Calculated properties

CaCuSi₂ (P6₃/mmc, No. 194) was studied in GGA-PBEsol, where its bulk modulus equals 76 GPa.